DFT results

amorphous TiO2 with 4.1 OH per nm², reaction O-H* + HfCpCl3 → O-Hf(C5H5)Cl2* + HCl (HfCpCl3 = trichloro(cyclopentadienyl)hafnium), 1.46 nm² cell; r²SCAN+rVV10 (remark: this method missed its lab check on barriers; one patch of a glass that a learned potential made); ΔE‡ (from the adsorbed state): 0.65 eV; E_TS relative to the separated reactants: -1.17 eV
a-SiO2 with CH3 bonded to surface Si at 4.1 groups/nm², surface Si atom (bonded to 2 O and C, and to O of the adsorbate; 1.8 Å below the adsorbate-free surface's top heavy atom) beside reacted tBuCOOH (turned into C6H13O2 (with CH3 from the slab, on Si)), adsorbate coverage of 0.69 per nm²; PBEsol ΔSCF on r²SCAN+rVV10 geometries (remark: its lab check passed, but had no case like this; one small patch, and a learned potential made the glass; other products may be lower); Si 2p3/2 BE (vs. E_vac of the adsorbate-free surface, one-point calibration to experiment): 106.84 eV; Si 2p3/2 core-level shift with respect to the substrate line: -0.99 eV
Mo(110) (clean surface), reaction SiMe3Cl → SiC3H9* + Cl* (SiMe3Cl = chlorotrimethylsilane), surface cell area 1.12 nm²; optB88-vdW//r²SCAN+rVV10 (remark: not checked against measurements); annealed-surface reaction energy, separated reactants to adsorbed products: -2.25 eV
W(110) (clean surface), reaction Zr(NMe2)4 → C8H23N4Zr* + H* (by C-H scission; Zr(NMe2)4 = tetrakis(dimethylamido)zirconium) at a full inhibitor layer of (dimethylamino)trimethylsilane (bound by SiMe3(NMe2) → SiC5H14N* + ½ H2; 2.0 per nm²), surface cell area 1.48 nm²; r²SCAN+rVV10 (remark: an unconfirmed saddle; the inhibitors move aside, over an unknown barrier); Bader net atomic charge of the reacting C at the saddle point: 0.31 e; Bader net atomic charge of the reacting H at the saddle point: -0.28 e
gas-phase dissociative electron attachment e⁻ + Htriaz → CH3CHNNNHCH(CH3)2 + CH3⁻, parent molecule: 1,3-diisopropyltriazene; B2GP-PLYP-D3(BJ)//ωB97X-D3(BJ) (remark: not checked against measurements); 0 K thermochemical limit for the reaction: 3.02 eV
freestanding (111)-oriented monoclinic ZrO2 (P21/c) thin film with a thickness of 3 cation layers, in-plane lattice: relaxed, reference area: as cut, surfaces: bare; LDA on r²SCAN+rVV10 geometries (remark: not checked against measurements); surface energy per unit area (mean of both faces): 1.35 J/m^2; relative energy with the bulk monoclinic (P21/c) phase set to zero: 694.0 meV per cation; abs(E_vac(top face) − E_vac(bottom face)): 0.00 eV
diamond cubic Si (Fd-3m), S on Si's site next to interstitial O, charge 0, atom: S with 3 Si at 2.20 to 2.65 Å and 1 O at 2.65 Å, part of the defect; PBEsol ΔSCF on r²SCAN geometries (remark: such values missed their lab check, which had only other elements; one k-point can split like atoms by about 0.3 eV; less sure, as charge may have moved towards the hole); S 2p core-level binding energy shift relative to substitutional S on the Si site in charge state 0: -0.79 eV
gas-phase dissociation SiMe2(OSiMe3) → SiMe(OSiMe3) + CH3; PBE0-D3(BJ)//ωB97X-D3(BJ) (remark: not checked against measurements); bond cleavage energy at 0 K: 2.45 eV
GaMe3 adsorbed on bare monoclinic HfO2(001), molecular adsorbate, areal density 0.95 nm⁻²; rev-vdW-DF2//r²SCAN+rVV10 (remark: not checked against measurements; the surface is metastable, as it has a lower form); ΔE_ads (negative means binding): -1.22 eV
amorphous In-Zn-O with In:Zn = 1:1, Zn atom (bonded to 4 O; 3.17 Å from the defect) (the higher in coupling of 2 such) at an O vacancy holding two H (charge +2; as one H on metal and a hydroxyl; the missing O was bonded to 3 In and 1 Zn; nearest metals Zn at 1.9 Å, In at 2.2 Å, In at 2.2 Å, In at 2.7 Å and Zn at 3.3 Å); LAK on r²SCAN geometries (remark: such values missed their lab check; a learned potential made the glass; the structure isn't a minimum in HSE06); ⁶⁷Zn quadrupolar coupling constant C_Q: -14.1 MHz
polar o-ZrO2 co-doped with cation-site Sc (6.25%) and anion-site F (3.12%), stress-free, one Zr30Sc2O62F2 SQS, monodomain, 1 = long axis, 3 = polarization direction with fluorite as the nonpolar reference; LDA (remark: not checked against measurements); piezoelectric strain coefficient d33: -3.1 pm/V; piezoelectric strain coefficient d31: -0.8 pm/V; piezoelectric strain coefficient d32: -2.9 pm/V; piezoelectric strain coefficient d15: -2.2 pm/V; piezoelectric strain coefficient d24: 8.3 pm/V; substrate-clamped piezoelectric response d33,f along c: -4.35 pm/V
InGaZnO4 (P2/m, #10), aluminum–nitrogen defect pair (Al_{Zn}–N_{O}), cation-ordered structure, lowest-energy configuration for each charge state; HSE06 (remark: the supercell may bias an open shell's anisotropy; not checked against measurements); rate of change of the formation energy with equibiaxial tensile strain in (001), charge +1, Fermi level at the top of the valence band: 110 meV/%; formation energy strain slope, uniaxial tension ∥ [100], q = +1, E_F − E_VBM = 0: 31 meV/%
Ru (P63/mmc, #194), one chlorine atom captured by a single vacancy, vacancies in thermal equilibrium, HCl and H2 partial pressures of 1 bar each, neglecting compound formation; r2SCAN (remark: not checked against measurements); log10 of the equilibrium concentration of dissolved Cl in atoms per host atom at 100 °C: -66.9; log10 of the equilibrium concentration of dissolved Cl in atoms per host atom at 400 °C: -39.1; log10 of the equilibrium concentration of dissolved Cl in atoms per host atom at 800 °C: -26.1
amorphous oxide with a metal composition of In:Ga:Zn = 4:2:3, O atom (neighbours In at 2.16 Å (which has 5 O), In at 2.27 Å (5 O), In at 2.29 Å (6 O), In at 2.38 Å (6 O); 2.02 Å from the defect) at an O vacancy (charge +2; the missing O was bonded to 3 In and 1 Ga; nearest metals In at 2.0 Å, In at 2.4 Å, In at 2.7 Å, Ga at 2.9 Å and In at 3.2 Å), spectrum broadened by 1 eV, photon energies calibrated using the experimental ZnO peak; r²SCAN with half a core hole (remark: such values missed their lab check; a learned potential made the glass); O K-edge onset energy (σ = 0.25 Mb): 530.96 eV; intensity-weighted mean energy of the O K-edge absorption (528–548 eV): 537.87 eV; 1st peak energy in O K-XANES (of 2 peaks): 533.2 eV; absorption peak position E_peak at the O K edge (peak 2 of 2): 538.1 eV
amorphous In-Ga oxide (In:Ga = 1:1), O atom (bonded to 1 In and 2 Ga at 1.86 to 2.13 Å), defect-free, quenched sample 1; LAK on r²SCAN geometries (remark: such values missed their lab check; a learned potential made the glass); C_Q (e²qQ/h) of ¹⁷O: 4.30 MHz
alpha-Ga2O3, cobalt in an interstitial position; DD-RSH-CAM (remark: a lower state may be missing; less sure for a partly filled d or f shell; a charge may not be stable; the carriers may be the host's own; the host's gap may be too wide; this method missed its lab check); (3+/4+) transition level above the valence band: 0.23 eV; (3+/4+) transition level below the conduction band: 5.67 eV
H_i defect in amorphous In-Ga-Zn oxide, cation ratio In:Ga:Zn = 5:1:3, sample mean; DD-PBE0 (remark: a learned potential made the glass; the activation energy is too high, to judge by measurements); long-range migration barrier from the lowest-energy site, charge state +1: 1.53 eV
gas-phase dissociative electron attachment e⁻ + BMeCl2 → BMeCl + Cl⁻; r²SCAN-D4//ωB97X-D3(BJ) (remark: not checked against measurements); 0 K thermochemical limit for the reaction: 1.51 eV
amorphous In-Ga-Zn oxide (In:Ga:Zn = 1:4:1), O atom (bonded to 2 In and 1 Ga; 3.01 Å from the defect) at an O vacancy holding one H (charge +1; as H on metal; the missing O was bonded to 1 In and 2 Ga; nearest metals Zn at 2.0 Å, In at 2.3 Å, Ga at 2.7 Å, Ga at 3.1 Å and Ga at 3.4 Å); LAK on r²SCAN geometries (remark: such values missed their lab check; a learned potential made the glass; includes a lasting rearrangement of the glass); C_Q (e²qQ/h) of ¹⁷O: 5.10 MHz
pseudomorphic V on TiN(111), with a full layer of O in the places of the next N; rev-vdW-DF2 (remark: the same calculation in r2SCAN+rVV10 missed its lab check on wetting; the program warned about an electronic state; an idealized termination); E_b per atom at 1 ML vs. free atoms (positive = bound): 4.01 eV
amorphous oxide with a metal composition of In:Ga:Zn = 1:2:1, O atom (neighbours Ga at 1.83 Å (which has 4 O), Ga at 1.89 Å (4 O), Zn at 1.92 Å (4 O); 2.41 Å from the defect) at an O vacancy (charge 0; the missing O was bonded to 3 Ga; nearest metals Ga at 1.5 Å, Ga at 1.7 Å, Ga at 2.6 Å, Ga at 3.4 Å and Zn at 3.4 Å), spectrum broadened by 1 eV, photon energies calibrated using the experimental ZnO peak; LAK with a full core hole on r²SCAN geometries (remark: such values missed their lab check; a learned potential made the glass); O K-edge onset energy (σ = 0.25 Mb): 532.71 eV; intensity-weighted mean energy of the O K-edge absorption (528–548 eV): 538.81 eV; 1st peak energy in O K-XANES (of 3 peaks): 536.0 eV; absorption peak position E_peak at the O K edge (peak 2 of 3): 538.4 eV; energy of the 3rd of 3 peaks in the O K-edge XAS spectrum: 543.5 eV
decomposition of surface-bound CH3CHCH2 to surface-bound CH2CHCH2 and hydrogen adatom on Rh(111); rev-vdW-DF2 (remark: not checked against measurements); reaction energy for separately adsorbed reactants and products: -0.39 eV
CH3OH adsorbate on PtSi(011) with Si termination, indexed with axes b < a < c; r²SCAN+rVV10//rev-vdW-DF2 (remark: the same calculation in rev-vdW-DF2 missed its lab check on binding energies); Gibbs free energy change on adsorption (harmonic) at 200 °C and 10 Pa: 0.19 eV; Gibbs free energy change on adsorption (harmonic) at 300 °C and 10 Pa: 0.43 eV; Gibbs free energy change on adsorption (harmonic) at 400 °C and 10 Pa: 0.66 eV
a-Al2O3 (7.2 OH/nm²), reaction C2H6ClOSi* + H* → C2H7ClOSi at a full inhibitor layer of dichlorodimethylsilane (bound by SiMe2Cl2 + H* → SiC2H6Cl* + HCl; 3.6 per nm²), surface cell area 1.11 nm²; transition-state theory on r²SCAN+rVV10 (remark: this method missed its lab check on layers' densities and losses; one patch of a glass that a learned potential made; the slab has a lower form); log10 of the desorption rate constant of the gaseous product in s⁻¹ at 250 °C: 12.1